Relaxed structures from a DFT study of C on Si's site near the interface of pseudomorphic Si0.75Ge0.25 on Si(001)

They can include metastable forms and reference structures, such as a clean host or a free molecule. Learned potentials proposed many of the starting structures, and made any amorphous part.

A periodic cell (CGe30Si209, charge -2), relaxed in r2SCAN:
240
Lattice="12.174 0 0 0 12.174 0 0 0 32.9198" pbc="T T T"
Si 7.916 0.601 0.698
Si 11.563 1.857 0.703
Si 3.038 3.034 0.72
Si 6.681 4.289 0.698
Ge 10.344 5.477 0.727
Si 1.828 6.687 0.719
Si 5.471 7.929 0.716
Ge 9.121 9.138 0.724
Ge 0.628 10.31 0.702
Si 4.27 11.567 0.727
Ge 0.012 0.027 2.103
Si 3.657 1.217 2.095
Ge 7.31 2.445 2.096
Si 10.966 3.633 2.122
Si 2.405 4.851 2.074
Si 6.107 6.11 2.067
Si 9.751 7.314 2.137
Si 1.229 8.481 2.124
Si 4.859 9.74 2.104
Si 8.473 10.981 2.104
Si 1.862 0.615 3.487
Si 5.47 1.799 3.477
Si 9.162 3.029 3.499
Si 0.601 4.279 3.476
Ge 4.249 5.499 3.451
Si 7.912 6.712 3.454
Si 11.581 7.9 3.499
Si 3.04 9.139 3.483
Si 6.675 10.352 3.483
Ge 10.307 11.571 3.518
Si 7.304 8.514 4.816
Si 2.466 10.976 4.845
Si 6.088 0.005 4.86
Si 9.718 1.241 4.922
Ge 1.203 2.439 4.893
Ge 4.868 3.628 4.893
Ge 8.532 4.88 4.875
Si 0.002 6.078 4.878
Si 3.612 7.32 4.858
Si 10.976 9.716 4.858
Si 1.823 6.686 6.244
Ge 5.482 7.882 6.226
Ge 9.145 9.073 6.239
Si 4.262 11.618 6.224
Si 7.886 0.63 6.256
Si 11.527 1.837 6.305
Si 3.029 3.054 6.304
Si 6.705 4.253 6.284
Si 10.381 5.467 6.282
Ge 0.624 10.382 6.256
Si 3.656 1.23 7.641
Si 7.304 2.439 7.643
Si 2.429 4.881 7.647
Si 1.209 8.5 7.604
Ge 4.883 9.784 7.62
Si 0.006 0.047 7.683
Si 10.946 3.66 7.683
Si 6.079 6.05 7.651
Si 9.734 7.242 7.667
Ge 8.531 10.96 7.656
Si 1.845 0.664 9.037
Si 5.479 1.855 8.999
Si 9.103 3.046 9.043
Si 0.616 4.272 9.033
Si 4.261 5.446 9.017
Si 7.901 6.644 9.008
Ge 3.004 9.15 9.016
Si 6.699 10.325 9.05
Si 10.376 11.577 9.048
Ge 11.582 7.901 9.052
Ge 6.121 0.025 10.39
Si 9.738 1.219 10.388
Si 1.282 2.5 10.426
Si 4.873 3.642 10.408
Si 8.449 4.858 10.42
Ge 3.648 7.275 10.429
Ge 7.282 8.458 10.445
Si 10.944 9.756 10.431
Si 2.374 10.992 10.388
Si 0.061 6.058 10.452
Si 7.955 0.635 11.799
Ge 11.603 1.805 11.762
Si 3.087 3.122 11.85
Si 6.628 4.292 11.84
Ge 10.319 5.51 11.755
Si 9.123 9.154 11.797
Si 0.603 10.338 11.779
Ge 4.22 11.583 11.768
Si 1.869 6.64 11.88
Si 5.451 7.813 11.881
Si 7.346 2.47 13.131
Si 1.216 8.511 13.127
Si 3.628 1.246 13.151
Ge 11.028 3.684 13.188
Si 9.627 7.314 13.152
Ge 4.861 9.713 13.183
Si 8.521 10.974 13.159
Si 0.018 12.132 13.168
Si 2.712 4.955 13.359
Si 5.827 5.981 13.362
Si 1.854 0.535 14.514
Ge 5.464 1.936 14.519
Si 9.132 3.101 14.535
Si 0.756 4.274 14.533
C 4.266 5.478 14.528
Si 7.799 6.688 14.533
Ge 11.516 7.918 14.509
Si 3.033 9 14.54
Si 6.707 10.393 14.547
Si 10.354 11.556 14.517
Si 4.787 3.945 15.716
Si 3.739 7.031 15.702
Si 6.064 0.042 15.906
Ge 9.719 1.23 15.899
Ge 1.239 2.391 15.911
Si 8.509 4.907 15.903
Ge 0.021 6.054 15.928
Si 7.301 8.545 15.897
Si 10.943 9.762 15.913
Si 2.453 10.873 15.886
Si 3.105 3.119 17.207
Si 6.636 4.317 17.191
Si 1.925 6.666 17.222
Si 5.451 7.858 17.177
Si 4.252 11.557 17.246
Si 7.872 0.61 17.283
Si 11.558 1.826 17.301
Si 10.323 5.468 17.287
Si 9.126 9.135 17.265
Si 0.614 10.345 17.256
Si 3.677 1.253 18.569
Si 7.255 2.471 18.578
Si 10.943 3.652 18.645
Si 2.439 4.865 18.633
Si 6.092 6.104 18.615
Si 9.743 7.31 18.629
Si 1.263 8.504 18.58
Si 4.851 9.699 18.567
Si 8.509 10.955 18.628
Si 0.004 12.166 18.63
Si 1.843 0.641 19.953
Si 5.474 1.83 19.975
Si 9.093 3.051 19.967
Si 0.606 4.267 19.99
Si 4.269 5.484 19.983
Si 7.915 6.702 19.987
Si 11.597 7.906 19.957
Si 3.05 9.135 19.973
Si 6.677 10.317 19.958
Si 10.345 11.562 19.984
Si 9.721 1.221 21.331
Si 1.216 2.439 21.344
Si 4.868 3.654 21.345
Si 8.515 4.872 21.346
Si 0.003 6.093 21.347
Si 3.655 7.309 21.344
Si 7.302 8.521 21.35
Si 10.97 9.73 21.33
Si 2.446 10.976 21.321
Si 6.08 12.16 21.32
Si 7.904 0.597 22.694
Si 11.555 1.831 22.696
Si 3.041 3.05 22.708
Si 6.693 4.26 22.711
Si 10.347 5.481 22.704
Si 1.829 6.703 22.708
Si 5.478 7.914 22.712
Si 9.139 9.129 22.7
Si 0.617 10.361 22.689
Si 4.262 11.571 22.701
Si 12.169 0.005 24.061
Si 3.651 1.221 24.067
Si 7.301 2.426 24.064
Si 10.955 3.655 24.068
Si 2.433 4.875 24.072
Si 6.085 6.086 24.075
Si 9.738 7.304 24.07
Si 1.22 8.534 24.063
Si 4.869 9.744 24.068
Si 8.524 10.954 24.065
Si 1.822 0.614 25.428
Si 5.477 1.826 25.433
Si 9.128 3.04 25.429
Si 0.607 4.266 25.434
Si 4.259 5.48 25.437
Si 7.914 6.696 25.436
Si 11.567 7.92 25.429
Si 3.044 9.138 25.433
Si 6.697 10.349 25.432
Si 10.348 11.569 25.431
Si 6.086 -0.001 26.798
Si 9.74 1.219 26.799
Si 1.217 2.439 26.797
Si 4.869 3.651 26.798
Si 8.518 4.864 26.796
Si 12.172 6.092 26.797
Si 3.65 7.309 26.796
Si 7.305 8.522 26.797
Si 10.956 9.742 26.796
Si 2.433 10.964 26.796
Si 7.911 0.611 28.161
Si 11.567 1.832 28.164
Si 3.045 3.047 28.163
Si 6.693 4.259 28.164
Si 10.345 5.476 28.159
Si 1.826 6.702 28.161
Si 5.478 7.913 28.159
Si 9.13 9.135 28.162
Si 0.609 10.352 28.16
Si 4.258 11.57 28.164
Si 0.004 0.004 29.526
Si 3.652 1.222 29.531
Si 7.299 2.433 29.53
Si 10.956 3.656 29.533
Si 2.436 4.875 29.525
Si 6.079 6.085 29.526
Si 9.732 7.302 29.521
Si 1.219 8.527 29.527
Si 4.87 9.738 29.521
Si 8.52 10.961 29.529
Si 1.828 0.611 30.896
Si 5.475 1.829 30.903
Si 9.125 3.043 30.894
Si 0.615 4.266 30.893
Si 4.256 5.482 30.9
Si 7.903 6.699 30.885
Si 11.562 7.909 30.88
Si 3.052 9.128 30.892
Si 6.691 10.353 30.89
Si 10.351 11.576 30.888
Si 8.495 4.869 32.244
Si 7.275 8.518 32.247
Si 10.953 9.737 32.225
Si 2.473 10.962 32.248
Si 6.086 -0.001 32.265
Si 9.742 1.22 32.264
Si 1.219 2.439 32.261
Si 4.857 3.655 32.269
Si 0.018 6.097 32.251
Si 3.649 7.306 32.273

A periodic cell (CGe30Si209, charge -1, net moment 1 μB), relaxed in r2SCAN:
240
Lattice="12.174 0 0 0 12.174 0 0 0 32.9198" pbc="T T T"
Si 7.915 0.602 0.698
Si 11.562 1.857 0.703
Si 3.037 3.035 0.72
Si 6.681 4.29 0.699
Ge 10.343 5.478 0.727
Si 1.828 6.688 0.719
Si 5.47 7.929 0.716
Ge 9.121 9.139 0.724
Ge 0.627 10.312 0.701
Si 4.269 11.568 0.727
Ge 0.012 0.028 2.103
Si 3.656 1.219 2.096
Ge 7.31 2.446 2.097
Si 10.966 3.634 2.122
Si 2.405 4.853 2.074
Si 6.107 6.112 2.068
Si 9.752 7.315 2.136
Si 1.229 8.483 2.123
Si 4.859 9.741 2.103
Si 8.473 10.982 2.104
Si 1.86 0.616 3.488
Si 5.469 1.801 3.477
Si 9.161 3.03 3.5
Si 0.601 4.28 3.477
Ge 4.249 5.5 3.451
Si 7.913 6.713 3.455
Si 11.581 7.902 3.499
Si 3.04 9.14 3.483
Si 6.675 10.354 3.483
Ge 10.306 11.572 3.518
Si 7.304 8.517 4.817
Si 2.466 10.978 4.846
Si 6.088 0.007 4.86
Si 9.717 1.243 4.923
Ge 1.202 2.441 4.894
Ge 4.868 3.63 4.893
Ge 8.533 4.882 4.876
Si 0.002 6.081 4.878
Si 3.613 7.322 4.857
Si 10.976 9.718 4.858
Si 1.824 6.688 6.244
Ge 5.482 7.884 6.226
Ge 9.145 9.075 6.239
Si 4.261 11.619 6.224
Si 7.884 0.632 6.257
Si 11.526 1.838 6.306
Si 3.029 3.056 6.304
Si 6.705 4.255 6.283
Si 10.382 5.469 6.281
Ge 0.623 10.383 6.256
Si 3.656 1.232 7.641
Si 7.303 2.442 7.644
Si 2.429 4.883 7.647
Si 6.08 6.053 7.65
Si 1.21 8.503 7.605
Ge 4.883 9.786 7.62
Si 0.006 0.049 7.683
Si 10.945 3.662 7.684
Si 9.736 7.244 7.667
Ge 8.53 10.961 7.656
Si 1.845 0.665 9.038
Si 5.478 1.855 8.999
Si 9.102 3.048 9.045
Si 0.617 4.274 9.033
Si 4.261 5.447 9.017
Si 7.902 6.646 9.007
Ge 3.005 9.151 9.016
Si 6.699 10.326 9.05
Si 10.376 11.578 9.047
Ge 11.583 7.902 9.053
Ge 6.121 0.026 10.391
Si 9.738 1.22 10.389
Si 1.282 2.501 10.426
Si 4.872 3.643 10.408
Si 8.448 4.862 10.422
Ge 3.649 7.277 10.428
Ge 7.284 8.46 10.444
Si 10.945 9.758 10.43
Si 2.374 10.993 10.388
Si 0.063 6.06 10.454
Si 7.955 0.636 11.798
Ge 11.604 1.805 11.762
Si 3.087 3.122 11.849
Si 6.626 4.293 11.841
Ge 10.32 5.511 11.755
Si 9.124 9.155 11.797
Si 0.603 10.339 11.779
Ge 4.221 11.583 11.768
Si 1.871 6.641 11.881
Si 5.451 7.815 11.88
Si 7.347 2.471 13.132
Si 1.215 8.512 13.128
Si 3.629 1.246 13.151
Ge 11.029 3.685 13.187
Si 9.629 7.316 13.151
Ge 4.861 9.714 13.182
Si 8.521 10.975 13.159
Si 0.018 12.133 13.169
Si 2.713 4.955 13.36
Si 5.827 5.983 13.363
Si 1.854 0.535 14.514
Ge 5.465 1.935 14.519
Si 9.134 3.1 14.535
Si 0.755 4.274 14.533
C 4.266 5.478 14.529
Si 7.8 6.688 14.534
Ge 11.516 7.918 14.509
Si 3.034 9.001 14.54
Si 6.707 10.393 14.547
Si 10.354 11.556 14.516
Si 4.787 3.945 15.715
Si 3.741 7.032 15.701
Si 6.064 0.042 15.906
Ge 9.72 1.23 15.899
Ge 1.24 2.391 15.911
Si 8.509 4.907 15.902
Ge 0.02 6.054 15.927
Si 7.301 8.545 15.897
Si 10.943 9.762 15.913
Si 2.453 10.874 15.887
Si 3.105 3.118 17.207
Si 6.636 4.317 17.19
Si 1.926 6.662 17.22
Si 5.453 7.857 17.177
Si 4.252 11.556 17.246
Si 7.873 0.609 17.283
Si 11.559 1.825 17.3
Si 10.324 5.467 17.287
Si 9.127 9.134 17.265
Si 0.614 10.344 17.256
Si 3.678 1.252 18.57
Si 7.253 2.47 18.577
Si 10.943 3.651 18.644
Si 2.44 4.863 18.634
Si 6.092 6.103 18.616
Si 9.744 7.309 18.628
Si 1.266 8.503 18.578
Si 4.851 9.699 18.568
Si 8.51 10.955 18.628
Si 0.004 12.165 18.629
Si 1.844 0.639 19.952
Si 5.474 1.829 19.976
Si 9.092 3.05 19.965
Si 0.606 4.265 19.99
Si 4.269 5.482 19.984
Si 7.915 6.701 19.987
Si 11.599 7.903 19.955
Si 3.051 9.133 19.974
Si 6.677 10.316 19.958
Si 10.345 11.56 19.983
Si 9.72 1.22 21.33
Si 1.216 2.437 21.343
Si 4.868 3.653 21.346
Si 8.514 4.87 21.346
Si 0.004 6.091 21.347
Si 3.655 7.308 21.345
Si 7.302 8.519 21.349
Si 10.971 9.729 21.328
Si 2.446 10.975 21.32
Si 6.08 12.158 21.321
Si 7.904 0.595 22.694
Si 11.554 1.829 22.694
Si 3.04 3.048 22.708
Si 6.693 4.258 22.711
Si 10.347 5.479 22.703
Si 1.829 6.702 22.709
Si 5.478 7.912 22.713
Si 9.14 9.126 22.699
Si 0.617 10.359 22.689
Si 4.262 11.568 22.701
Si 12.169 0.004 24.06
Si 3.651 1.219 24.067
Si 7.301 2.424 24.064
Si 10.955 3.653 24.067
Si 2.433 4.873 24.073
Si 6.085 6.084 24.075
Si 9.738 7.302 24.069
Si 1.22 8.533 24.064
Si 4.869 9.742 24.068
Si 8.526 10.952 24.065
Si 1.821 0.613 25.428
Si 5.476 1.824 25.433
Si 9.128 3.038 25.429
Si 0.606 4.264 25.434
Si 4.259 5.479 25.437
Si 7.914 6.694 25.436
Si 11.566 7.918 25.429
Si 3.044 9.136 25.433
Si 6.698 10.347 25.431
Si 10.348 11.567 25.431
Si 9.74 1.218 26.8
Si 1.217 2.438 26.798
Si 4.869 3.65 26.798
Si 8.518 4.863 26.796
Si 12.172 6.091 26.797
Si 3.65 7.308 26.796
Si 7.305 8.521 26.797
Si 10.956 9.741 26.797
Si 2.432 10.962 26.795
Si 6.086 12.172 26.797
Si 7.91 0.609 28.162
Si 11.566 1.831 28.165
Si 3.044 3.046 28.163
Si 6.692 4.258 28.164
Si 10.344 5.476 28.159
Si 1.826 6.7 28.161
Si 5.478 7.912 28.158
Si 9.13 9.134 28.163
Si 0.609 10.351 28.16
Si 4.258 11.568 28.163
Si 0.004 0.003 29.526
Si 3.652 1.222 29.531
Si 7.299 2.432 29.531
Si 10.956 3.655 29.534
Si 2.436 4.874 29.525
Si 6.078 6.085 29.525
Si 9.732 7.301 29.521
Si 1.219 8.526 29.527
Si 4.87 9.737 29.52
Si 8.52 10.961 29.529
Si 1.828 0.611 30.896
Si 5.474 1.829 30.903
Si 9.125 3.043 30.894
Si 0.615 4.266 30.893
Si 4.255 5.482 30.9
Si 7.902 6.699 30.885
Si 11.562 7.909 30.88
Si 3.052 9.128 30.891
Si 6.69 10.353 30.89
Si 10.351 11.575 30.888
Si 8.495 4.869 32.244
Si 7.275 8.518 32.248
Si 10.952 9.737 32.226
Si 2.473 10.962 32.248
Si 6.086 -0.001 32.265
Si 9.742 1.22 32.265
Si 1.219 2.439 32.261
Si 4.857 3.655 32.269
Si 0.018 6.098 32.252
Si 3.649 7.306 32.272

A periodic cell (CGe30Si209), relaxed in r2SCAN:
240
Lattice="12.174 0 0 0 12.174 0 0 0 32.9198" pbc="T T T"
Si 7.915 0.601 0.699
Si 11.563 1.855 0.703
Si 3.037 3.034 0.72
Si 6.681 4.289 0.699
Ge 10.343 5.477 0.727
Si 1.828 6.687 0.718
Si 5.47 7.928 0.716
Ge 9.121 9.138 0.724
Ge 0.628 10.311 0.702
Si 4.269 11.567 0.727
Ge 0.012 0.027 2.103
Si 3.656 1.218 2.096
Ge 7.31 2.446 2.097
Si 10.966 3.633 2.121
Si 2.405 4.852 2.074
Si 6.107 6.111 2.068
Si 9.753 7.314 2.135
Si 1.23 8.483 2.122
Si 4.86 9.741 2.103
Si 8.474 10.981 2.103
Si 1.859 0.615 3.489
Si 5.469 1.799 3.478
Si 9.161 3.028 3.499
Si 0.6 4.278 3.477
Ge 4.249 5.499 3.452
Si 7.913 6.712 3.455
Si 11.582 7.901 3.498
Si 3.04 9.139 3.482
Si 6.675 10.353 3.483
Ge 10.306 11.571 3.518
Si 7.304 8.516 4.817
Si 2.466 10.976 4.846
Si 6.088 0.005 4.861
Si 9.716 1.242 4.923
Ge 1.201 2.44 4.895
Ge 4.867 3.629 4.893
Ge 8.533 4.881 4.875
Si 0.003 6.08 4.878
Si 3.614 7.321 4.858
Si 10.976 9.717 4.858
Si 1.824 6.687 6.245
Ge 5.482 7.883 6.225
Ge 9.145 9.074 6.24
Si 4.261 11.617 6.224
Si 7.884 0.631 6.257
Si 11.525 1.836 6.307
Si 3.028 3.054 6.303
Si 6.705 4.253 6.282
Si 10.382 5.467 6.28
Ge 0.623 10.381 6.256
Si 3.655 1.23 7.641
Si 7.302 2.441 7.644
Si 2.429 4.882 7.648
Si 6.08 6.052 7.649
Si 1.209 8.502 7.605
Ge 4.883 9.784 7.62
Si 0.006 0.047 7.683
Si 10.944 3.662 7.685
Si 9.737 7.243 7.665
Ge 8.531 10.96 7.655
Si 1.844 0.662 9.038
Si 5.477 1.853 9
Si 9.1 3.046 9.047
Si 0.616 4.273 9.034
Si 4.261 5.446 9.016
Si 7.902 6.645 9.006
Ge 3.005 9.15 9.016
Si 6.699 10.326 9.049
Si 10.375 11.577 9.047
Ge 11.583 7.902 9.053
Ge 6.12 0.024 10.39
Si 9.737 1.219 10.389
Si 1.281 2.499 10.426
Si 4.871 3.642 10.407
Si 8.447 4.862 10.423
Ge 3.65 7.276 10.427
Ge 7.285 8.459 10.442
Si 10.946 9.757 10.431
Si 2.375 10.992 10.388
Si 0.063 6.059 10.454
Si 7.953 0.634 11.798
Ge 11.602 1.804 11.762
Si 3.085 3.12 11.847
Si 6.624 4.291 11.841
Ge 10.32 5.51 11.755
Si 9.124 9.154 11.796
Si 0.603 10.339 11.779
Ge 4.221 11.583 11.767
Si 1.871 6.642 11.88
Si 5.452 7.815 11.877
Si 7.345 2.47 13.132
Si 1.216 8.512 13.129
Si 3.629 1.246 13.151
Ge 11.027 3.684 13.186
Si 9.631 7.315 13.151
Ge 4.862 9.714 13.182
Si 8.521 10.975 13.16
Si 0.017 12.133 13.169
Si 2.712 4.954 13.36
Si 5.827 5.986 13.363
Si 1.853 0.537 14.515
Ge 5.464 1.934 14.52
Si 9.133 3.099 14.535
Si 0.752 4.274 14.533
C 4.266 5.478 14.529
Si 7.801 6.688 14.534
Ge 11.516 7.919 14.509
Si 3.034 9.003 14.54
Si 6.706 10.392 14.547
Si 10.353 11.556 14.517
Si 4.786 3.943 15.715
Si 3.743 7.034 15.7
Si 6.064 0.041 15.907
Ge 9.72 1.23 15.899
Ge 1.239 2.393 15.911
Si 8.509 4.906 15.902
Ge 0.019 6.055 15.926
Si 7.302 8.545 15.897
Si 10.943 9.763 15.913
Si 2.453 10.876 15.887
Si 3.104 3.117 17.208
Si 6.635 4.318 17.19
Si 1.925 6.661 17.218
Si 5.453 7.858 17.178
Si 4.252 11.556 17.247
Si 7.873 0.609 17.283
Si 11.559 1.825 17.3
Si 10.323 5.467 17.285
Si 9.126 9.135 17.265
Si 0.614 10.345 17.256
Si 3.677 1.253 18.572
Si 7.252 2.471 18.577
Si 10.943 3.652 18.644
Si 2.44 4.864 18.634
Si 6.092 6.104 18.616
Si 9.744 7.31 18.628
Si 1.267 8.504 18.577
Si 4.852 9.701 18.57
Si 8.51 10.956 18.628
Si 0.004 12.166 18.63
Si 1.843 0.639 19.953
Si 5.474 1.83 19.977
Si 9.091 3.051 19.964
Si 0.606 4.265 19.99
Si 4.269 5.483 19.985
Si 7.915 6.702 19.986
Si 11.599 7.903 19.953
Si 3.05 9.134 19.974
Si 6.677 10.318 19.958
Si 10.344 11.561 19.983
Si 9.719 1.221 21.33
Si 1.216 2.438 21.343
Si 4.868 3.654 21.347
Si 8.514 4.872 21.346
Si 0.004 6.092 21.347
Si 3.655 7.309 21.345
Si 7.302 8.521 21.349
Si 10.973 9.73 21.327
Si 2.446 10.976 21.321
Si 6.08 12.16 21.322
Si 7.904 0.596 22.695
Si 11.553 1.831 22.694
Si 3.04 3.049 22.708
Si 6.693 4.259 22.712
Si 10.347 5.48 22.704
Si 1.829 6.702 22.709
Si 5.478 7.913 22.712
Si 9.141 9.127 22.698
Si 0.617 10.36 22.69
Si 4.262 11.57 22.701
Si 12.168 0.005 24.06
Si 3.651 1.22 24.068
Si 7.301 2.426 24.065
Si 10.955 3.654 24.067
Si 2.433 4.874 24.073
Si 6.085 6.086 24.075
Si 9.739 7.304 24.069
Si 1.22 8.534 24.064
Si 4.87 9.744 24.069
Si 8.527 10.953 24.064
Si 1.821 0.614 25.428
Si 5.477 1.825 25.433
Si 9.128 3.039 25.429
Si 0.607 4.265 25.434
Si 4.259 5.479 25.437
Si 7.914 6.695 25.435
Si 11.567 7.919 25.429
Si 3.044 9.137 25.433
Si 6.698 10.347 25.43
Si 10.348 11.568 25.432
Si 6.087 -0.001 26.797
Si 9.74 1.219 26.8
Si 1.217 2.439 26.798
Si 4.869 3.651 26.798
Si 8.519 4.864 26.797
Si 12.172 6.092 26.797
Si 3.65 7.309 26.796
Si 7.306 8.522 26.797
Si 10.956 9.742 26.798
Si 2.433 10.963 26.795
Si 7.91 0.61 28.162
Si 11.567 1.831 28.165
Si 3.045 3.046 28.163
Si 6.692 4.259 28.164
Si 10.345 5.476 28.16
Si 1.826 6.701 28.161
Si 5.478 7.913 28.158
Si 9.13 9.134 28.163
Si 0.61 10.351 28.16
Si 4.258 11.569 28.162
Si 0.004 0.003 29.526
Si 3.652 1.222 29.531
Si 7.299 2.433 29.531
Si 10.957 3.656 29.534
Si 2.436 4.875 29.525
Si 6.079 6.086 29.525
Si 9.733 7.302 29.522
Si 1.22 8.527 29.527
Si 4.871 9.738 29.52
Si 8.52 10.961 29.529
Si 1.828 0.61 30.896
Si 5.474 1.829 30.904
Si 9.125 3.042 30.894
Si 0.615 4.266 30.893
Si 4.256 5.482 30.899
Si 7.902 6.699 30.885
Si 11.562 7.909 30.88
Si 3.053 9.128 30.891
Si 6.69 10.352 30.89
Si 10.351 11.575 30.887
Si 8.496 4.87 32.245
Si 7.276 8.518 32.248
Si 10.953 9.737 32.227
Si 2.473 10.962 32.248
Si 6.086 0 32.266
Si 9.742 1.22 32.265
Si 1.219 2.439 32.261
Si 4.857 3.656 32.27
Si 0.018 6.098 32.252
Si 3.649 7.306 32.272
